First-principles data

Within r²SCAN, an isolated Sn impurity in ordered W0.5Mo0.5 (space group Fd-3m) (remark: it replaces W; with a chemical potential of 0.0 eV for the replaced atom) is found to have a solution energy relative to the elemental solute of 1.25 eV.
An isolated Ir impurity in Pt2Te3 (space group R-3m) was studied in r2SCAN+rVV10 (remark: it replaces Pt; with a chemical potential of -0.31 eV for the replaced atom), where its solution energy relative to the elemental solute equals -0.17 eV.
An isolated Si impurity in Chevrel-phase Mo6BaS8 was studied in r²SCAN (remark: it replaces S; with a chemical potential of -1.56 eV for the replaced atom), where its solution energy relative to the elemental solute equals 1.17 eV.
Within r²SCAN, an isolated Si impurity in TaTi7C8 (space group Fm-3m) (remark: it replaces C; with a chemical potential of -1.02 eV for the replaced atom) is found to have a solution energy relative to the elemental solute of 2.36 eV.
Within r²SCAN, an isolated Ru impurity in AgCu4Zr (space group F-43m) (remark: it replaces Ag; with a chemical potential of -0.14 eV for the replaced atom) is found to have a solution energy relative to the elemental solute of -0.50 eV.
An isolated Cu impurity in Bi3Se4 (space group R-3m) was studied in r2SCAN+rVV10 (remark: it replaces Se; with a chemical potential of -0.73 eV for the replaced atom), where its solution energy relative to the elemental solute equals -0.80 eV.
Within r²SCAN, a dilute C solute on B's site in Co2B (space group I4/mcm) (remark: with a chemical potential of -0.57 eV for the replaced atom) is found to have a solution energy relative to the elemental solute of 1.59 eV.
Within r²SCAN, a dilute Ca solute in hexagonal Mn3Ge (space group P63/mmc) (remark: it replaces Mn; with a chemical potential of -0.05 eV for the replaced atom) is found to have a solution energy relative to the elemental solute of 1.35 eV.
Within r²SCAN, a dilute Al solute in TaW7 (space group P4/mmm) (remark: it replaces Ta; with a chemical potential of -0.45 eV for the replaced atom) is found to have a solution energy relative to the elemental solute of 0.23 eV.
Within r²SCAN, an isolated Cu impurity in D024 Pd3Ti (space group P63/mmc) (remark: it replaces Ti; with a chemical potential of -2.16 eV for the replaced atom) is found to have a solution energy relative to the elemental solute of -0.57 eV.
An isolated Al impurity in OsPbO3 (space group Fd-3m) was studied in r²SCAN (remark: it replaces Os; with a chemical potential of 0.0 eV for the replaced atom), where its solution energy relative to the elemental solute equals -5.81 eV.
Within r²SCAN, a dilute Cu solute in PrPdZn (space group P-62m) (remark: it replaces Pd; with a chemical potential of -1.32 eV for the replaced atom) is found to have a solution energy relative to the elemental solute of -0.13 eV.